Compound & System & Functional & r(Si–I) (newly formed bond, product) [Å] \\
\hline
Si(100)-(2×1), with one H on each dimer atom & etch step (*Si)2(*SiH)Si• + CF3I(g) → (*Si)2(*SiH)SiI + CF3(g) (the dangling bond taking I from CF3I), 1.18 nm² cell & r²SCAN+rVV10 & 2.48 \\